| formula | symmetry | system | theory | remark | result |
|---|---|---|---|---|---|
| CH₃CH₂OH* → CH₂CH₂OH* + H* on Rh(111) already carrying 3.0 × 10¹⁴ CH₂CHCH₂/cm² | - | slab area 1.01 × 10⁻¹⁴ cm² per cell | RPBE//rev-vdW-DF2 | the reactant is unbound in this method, so this means little | activation energy from the adsorbed reactant 1.46 eV |
| 4H-SiC | - | (F_C + Sc_Si) complex, 4H polytype, charge -1, spin 1/2, on the hexagonal site of Si and the quasi-cubic site of C, about Cs symmetry, nucleus: Si with 4 C at 1.88 to 1.90 Å, 5.18 Å from the atom with the most spin, mean of 2 alike | PBEsol on HSE06 geometries | the isotropic part lacks core polarization | Fermi-contact hyperfine coupling a for silicon-29 -28.7 MHz; anisotropic ²⁹Si hyperfine constant b (A∥ = a + 2b) -1.79 MHz |
| IrSi | Pnma, #62 | interstitial He diffusion, along the migration path, He displaces a host Si atom and occupies its site | PBEsol on rescaled r2SCAN geometries | not checked against measurements; one hop wasn't confirmed by a DFT saddle, so a barrier may be higher | migration energy E_m along [010] excluding zero-point energy 1.07 eV; migration energy E_m along [010] including r2SCAN ZPE 1.01 eV |
| rutile SnO₂ | P4₂/mnm, #136 | Co_Sn defect, defect conc. 1E20/cm³, zero charge, 1 unpaired e⁻, directional avg. | PBEsol (partly with r2SCAN force constants) + T-matrix and Boltzmann transport | the same calculation in r2SCAN missed its lab check; leaves out scattering by the defect's spin or reorientation; sensitive to a small gap between the defect's levels | κ_lat(200 K) 48.7 W/(m·K); κ_lat(400 K) 23.4 W/(m·K); κ_lat(600 K) 15.4 W/(m·K) |
| Si0.5Ge0.5(100)-(2×1), with one H on each dimer atom | - | F atom (bonded to Si of the surface) of reacted SF4 (split into F3S (on Ge) and F (on Si)), coverage 0.82 per nm² | HSE06 ΔSCF on r2SCAN+rVV10 geometries | its lab check passed, but had no case like this; one random arrangement of the alloy; other products may be lower | F 1s binding energy (referenced to the vacuum level of the adsorbate-free surface, calibrated to one measured line) 690.14 eV |
| a-SiO₂ (4.1 OH/nm²) | - | loss peak (mostly the O-H stretch of hydrogen-bonded OH bonded to Si) in the infrared difference spectrum (after less before, reacting groups only, field normal to the surface, 20 cm-1 line width) of the step O-H* + O-Ru(C5H5)* → (O)2Ru* + CpH (earlier: RuCp2 binds at O-H and loses Cp as CpH), computational cell 1.5 nm² in area | r2SCAN+rVV10 | such values missed their lab check in r2SCAN+rVV10; one small patch, and a learned potential made the glass; the product may have lower forms | harmonic vibrational wavenumber ν̃ 3510 1/cm |
| InAs | F-43m, #216 | stretched along [210], otherwise unconstrained | r2SCAN | - | length of the most stretched In–As bond at 25% tensile strain 2.884 Å; length of the most stretched In–As bond at 26.2% tensile strain 2.893 Å; length of the most stretched In–As bond at 27.5% tensile strain 2.891 Å |
| zircon-type HfSiO₄ | - | (N_O + P_Si) complex, charge -1, spin 1/2, about C1 symmetry, nucleus: Hf with 8 O at 2.17 to 2.30 Å, with the most spin | HSE06 | this charge is never the stable one | Voronoi spin population of the atom 0.660 electrons; site-projected net spin of s character (PAW sphere) 0.002 electrons; N_p↑ − N_p↓ in the atom's PAW sphere 0.004 electrons; d-orbital spin population in the atom's PAW sphere 0.643 electrons |
| amorphous In-Ga-Zn oxide (In:Ga:Zn = 3:1:1) | - | O atom (bonded to 3 In; 3.71 Å from the defect) at an O vacancy with one H 2.2 Å away (charge -1; as H on metal; the missing O was bonded to 4 In; the metals nearest to the vacant site are In at 1.8 Å, In at 2.0 Å, In at 2.4 Å, In at 2.6 Å and In at 3.7 Å) | r2SCAN | not checked against measurements; a learned potential made the glass; it may ionize in a larger cell; metals trap two of the electrons, and in HSE06 such forms are almost never as stable as charge +1; without the cell's charged background, about 0.2 eV higher per unit of positive charge; with the core hole its sign may differ | initial-state chemical shift of the O 1s binding energy from its mean in the defect-free film -0.09 eV; O 1s binding energy shift without final-state effects, relative to the same atom in the absence of the defect -0.03 eV |
| beta-Ga₂O₃ | C2/m, #12 | (F_O + Mg_Ga) complex, charge +1, spin 1/2, on the O site with 3 Ga at a mean 1.91 Å and the Ga site with 6 O at a mean 2.00 Å, about C1 symmetry, nucleus: Ga with 6 O at 1.93 to 2.11 Å, 2.11 Å from the atom with the most spin | DD-PBE0 on HSE06 geometries | the isotropic part lacks core polarization | isotropic hyperfine parameter a(⁶⁹Ga) -38.0 MHz; axial hyperfine coupling constant b of ⁶⁹Ga (with A∥ = a + 2b) -0.35 MHz |
| hydroxylated monoclinic HfO₂ (-111) with terminal OH, bridging OH and H₂O densities of 2.3, 2.3 and 2.3 nm⁻² respectively | - | reaction O-H* + ZrCp(NMe2)3 → O-Zr(C5H5)(NMe2)2* + HNMe2 (first ligand exchange), slab model with a 1.31 nm² lateral cell | rev-vdW-DF2//r2SCAN+rVV10 | not checked against measurements; includes a rearrangement after desorption | energy needed to release the adsorbed product into the gas phase -0.37 eV |
| adsorbate-free Ge(100) with buckled Ge-Ge dimers in a p(2×2) arrangement | - | Hf atom (bonded to 4 I, and to Ge of the surface) of intact adsorbed HfI4, surface coverage 0.78 nm⁻² | PBEsol ΔSCF on r2SCAN+rVV10 geometries | not checked against measurements; less sure, as electrons probably drifted into a level that the hole pulls down; less sure for a transition metal in a compound | Hf 4f7/2 BE shift from Hf with 4 bonded I neighbors in HfI₄ vapor -1.84 eV |
| bare Pt(111) | - | ordered monolayer of the phosphonic acid C8H19O3P (R-PO(OH)2 → RPO3* + H2, R = octyl) | rev-vdW-DF2 | not checked against measurements; a small difference, which magnifies errors | incremental reaction energy per added molecule (3.75 → 4.28 nm⁻², negative if exothermic) -0.8 eV; incremental reaction energy per added molecule (4.28 → 5.00 nm⁻², negative if exothermic) 0.0 eV |
| amorphous In-Zn oxide (In:Zn = 5:1) | - | O atom (bonded to 4 In at 2.15 to 2.48 Å), defect-free, quenched sample 5 | r2SCAN with semicore states | such values missed their lab check; a learned potential made the glass; the sign means little, as η is near 1 | ¹⁷O quadrupolar coupling constant C_Q 1.67 MHz |
| a-InGaZnO₄ obtained at a quenching rate of 3 K ps⁻¹ | - | Ga atom (bonded to 4 O; 3.60 Å from the defect) at an O vacancy with one H 2.4 Å away (charge -1; as H on metal; the missing O was bonded to 2 Ga and 1 Zn; the metals nearest to the vacant site are Zn at 1.4 Å, Ga at 1.4 Å, Ga at 2.0 Å, Zn at 3.4 Å and Zn at 3.7 Å) | LAK on r2SCAN geometries | such values missed their lab check; a learned potential made the glass; it may ionize in a larger cell; metals trap two of the electrons, and in HSE06 such forms are almost never as stable as charge +1 | ⁷¹Ga C_Q 30.2 MHz |
| (001)-oriented monoclinic ZrO₂ after surface hydroxylation (7.5 × 10¹⁴ OH/cm² in bridging sites) | - | C atom (in C5H7O2; bonded to 3 H and C; one of 2 alike) of reacted acetylacetone (enol) (split into C5H7O2 (on Zr) and H (on O)), surface coverage 0.93 nm⁻² | HSE06 ΔSCF on r2SCAN+rVV10 geometries | its lab check passed, but had no case like this; other products may be lower | C 1s binding energy (referenced to the vacuum level of the adsorbate-free surface, calibrated to one measured line) 289.86 eV |
| anatase (TiO₂) | - | Mn_Ti defect, net magnetization 3 μB (q = 0), 4 μB (q = -1) | DD-r2SCAN | such values missed their lab check | lattice relaxation energy in charge state 0, starting from the relaxed structure of charge state -1 1.09 eV; electron–phonon coupling strength (Huang–Rhys factor) in charge state 0, from the geometry of charge state -1 18; effective vibrational energy ħΩ of the charge 0 state along the 0/-1 configuration coordinate 55 meV; lattice relaxation energy in charge state -1, starting from the relaxed structure of charge state 0 1.11 eV; electron–phonon coupling strength (Huang–Rhys factor) in charge state -1, from the geometry of charge state 0 18; effective vibrational energy ħΩ of the charge -1 state along the 0/-1 configuration coordinate 54 meV |
| hydroxylated α-Al2O3(1-102), with 4.1 terminal OH and 4.1 bridging OH per nm² | - | gain peak (mostly the antisymmetric deformation of CH3 bonded to Si) in the infrared difference spectrum (after less before, reacting groups only, field normal to the surface, 20 cm-1 line width) of the step O-H* + SiMe3(NMe2) → O-SiMe3* + HNMe2, 1.2 nm² cell | r2SCAN+rVV10 | not checked against measurements; the product may have lower forms | IR intensity increase ΔI per cell, as one line of the same peak height 5.1 km/mol |
| bare Cu(111) slab | - | Zr atom (bonded to 3 N and 5 C) of intact adsorbed ZrCp(NMe2)3, surface coverage 0.67 nm⁻² | r2SCAN on r2SCAN+rVV10 geometries | - | Zr Bader charge (ground state) 2.21 e; Q_Bader of Zr (final state, incl. core-hole charge) 1.92 e; adsorbate's uptake of Bader electrons in response to core ionisation (overstates the charge transfer) 0.93 |
| amorphous In-Ga-Zn oxide (In:Ga:Zn = 1:4:1) | - | Ga atom (with a share of the trapped electrons; neighbours O at 1.86, 1.94 and 2.00 Å; nearest metal Ga at 2.49 Å; 2.25 Å from the defect) at an O vacancy (charge 0; the missing O was bonded to 3 Ga; nearest metals Ga at 2.2 Å, Ga at 2.3 Å, Ga at 2.3 Å, Zn at 2.8 Å and Ga at 3.1 Å) | HSE06 on r2SCAN geometries | such values missed their lab check; a learned potential made the glass; includes a lasting rearrangement of the glass | ⁷¹Ga C_Q -23.0 MHz; quadrupolar asymmetry parameter η_Q 0.63 |
| hydrogenated amorphous carbon (a-C:H) with 36% H (modelled as C96H54) | - | reaction C=C + HCl → C(Cl)-CH of one molecule with one C=C bond, at one 1.32 Å bond picked as typical, with the attacked C bonded to 3 C, and the double bond's other C to 3 C at angles of 116° and 126° to the bond, at the transition state | r2SCAN+rVV10 | the glass is a bond-switching model | partial charge of the attacked carbon from Bader analysis 0.06 e; Bader partial charge on the other double-bond C -0.01 e; Bader charge q of the Cl from the incoming molecule -0.43 e; atoms-in-molecules (AIM) net charge of the transferred hydrogen 0.12 e |
| amorphous indium-gallium oxide (1:2 In:Ga) | - | In atom (neighbours O at 2.14, 2.15, 2.20 and 2.22 Å; H at 2.42 Å; nearest metal Ga at 3.02 Å; 2.26 Å from the defect) with the most spin in its sphere at an O vacancy holding one H (charge 0; as H on metal; the missing O was bonded to 1 In and 3 Ga; nearest metals Ga at 1.4 Å, Ga at 2.2 Å, In at 2.3 Å, Ga at 2.7 Å and Ga at 3.3 Å) | LAK on r2SCAN geometries | a learned potential made the glass; it may ionize in a larger cell; this form is never the stable one in HSE06 | spin-up minus spin-down s-electron count in the atomic PAW sphere 0.183 electrons; n_p↑ − n_p↓ within the atomic PAW sphere 0.074 electrons; d-orbital spin population in the atom's PAW sphere 0.003 electrons |
| Ti | P6₃/mmc, #194 | one argon atom captured by a single vacancy, Ar adjacent to 12 Ti, incl. vacancy formation, μ_Ar from Ar(g) | PBEsol on rescaled r2SCAN geometries | not checked against measurements | energy of solution ΔE_sol (ZPE not included) 5.48 eV; ZPE-corrected solution energy (ZPE from r2SCAN) 5.50 eV |
| (0001)-oriented wurtzite Zn₀.₆₇Mg₀.₃₃O between short-circuited zirconium-terminated ZrN(111) electrodes | - | film thickness 8 cation layers, ordered zigzag chains of the minor cation, B1-ZrN constrained to the film's in-plane lattice, one domain | PBEsol on r2SCAN+rVV10 geometries | the same calculation in HSE06 missed its lab check; an interface reacted; carriers spilled into the film in r2SCAN+rVV10, so barriers and fields reflect a pinned band edge, not the interface | n-type Schottky barrier with polarisation pointing away from the interface -0.31 eV; E_C − E_F at the interface that the polarisation points towards -0.90 eV; hole Schottky barrier height with polarization pointing away from the interface 1.92 eV; hole Schottky barrier height with polarization pointing toward the interface 2.52 eV |
| layered hexagonal (held flat) AlN with Zn on 25% of the cation sites and Ge on 25% of the cation sites | - | stress-free, one quasi-random Al24Zn12Ge12N48 cell | r2SCAN+rVV10 | - | volume per cation 20.84 Å^3; ratio of lattice constants c/a 1.331 |
| gas-phase protolytic ligand exchange between InF₃ and (CH₃)₃CNH₂ forming In((CH₃)₃CNH)F₂ and HF | - | - | ωB97X-D3(BJ) | - | ΔS of reaction at 1 bar and 298 K -16.5 J/(mol K); change in zero-point energy on reaction -8.0 kJ mol⁻¹ |
| amorphous indium-zinc oxide (2:1 In:Zn) | - | In atom (bonded to 5 O; 3.16 Å from the defect) at interstitial H (charge -1; as H on metal; nearest metals In at 1.8 Å, In at 1.8 Å, In at 3.2 Å, In at 3.5 Å and In at 3.6 Å) | r2SCAN | not checked against measurements; a learned potential made the glass; usually not the lowest form at this charge; includes a lasting rearrangement of the glass; without the cell's charged background, about 0.2 eV higher per unit of positive charge; with the core hole its sign may differ | initial-state chemical shift of the In 1s binding energy from its mean in the defect-free film 0.22 eV; In 1s binding energy shift without final-state effects, relative to the same atom in the absence of the defect 0.04 eV |
| Ge-doped polar orthorhombic Hf₀.₂₅Zr₀.₇₅O₂ (Pca2₁) with Ge on 3.12% of cation sites | - | unstressed, one Zr₂₄Hf₇GeO₆₄ SQS, +P to −P along the lowest unconstrained path located, 32 f.u. switched | HSE06 on r2SCAN+rVV10 geometries | - | calculated E_g (at the transition state) 5.79 eV |
| cubic Y₂O₃ | - | (N_O + N_O) complex, charge +3, spin 1/2, about C1 symmetry, nucleus: Y with 5 O at 2.13 to 2.29 Å and 1 N at 2.58 Å, 2.58 Å from the atom with the most spin | HSE06 | - | Voronoi spin population of the atom 0.014 electrons; site-projected net spin of s character (PAW sphere) 0.002 electrons; N_p↑ − N_p↓ in the atom's PAW sphere 0.008 electrons; d-orbital spin population in the atom's PAW sphere 0.011 electrons; f-electron spin density integrated over the atomic PAW sphere 0.002 electrons |
| oxidation of the Si-Si bond in the silicon cluster model SiH(OH)₂-SiH₃ by aqueous H₂O₂/HF | - | multi-step oxidation pathway, 3 extra explicit waters, 1 mol L⁻¹ pre-associated etchant | PBE0-D3(BJ)/SMD//B3LYP-D4 | this method missed its lab check | Gibbs free energy of the reactant complex relative to the separated reactants at 25 °C 9.8 kJ mol⁻¹; Gibbs energy of the addition intermediate at 25 °C measured from the isolated reactants 58.3 kJ mol⁻¹; Gibbs free energy of TS2 (Si–O bond formation, Si–Si and O–O bond cleavage, 2 H transfers) relative to the separated reactants at 25 °C 73.5 kJ mol⁻¹; Gibbs free energy change from the separated reactants to the product complex at 25 °C -521.9 kJ mol⁻¹ |
| inward migration of hydrogen at the Al/Ru-terminated (110) surface of RuAl | - | hydrogen coverage 1.3 nm⁻², from the most favorable site at most 2.15 Å beneath the surface to the most favorable one 2.15–4.3 Å beneath it, neglecting quantum tunneling | BEEF-vdW + harmonic transition-state theory on rescaled rev-vdW-DF2 geometries and vibrations | not checked against measurements | base-10 logarithm of the rate constant in s⁻¹ at 200 °C 10.7; base-10 logarithm of the rate constant in s⁻¹ at 300 °C 11.1; base-10 logarithm of the rate constant in s⁻¹ at 400 °C 11.4 |
| gaseous BBr2OOH | - | - | ωB97X-D3(BJ) | - | dipole moment 2.02 D |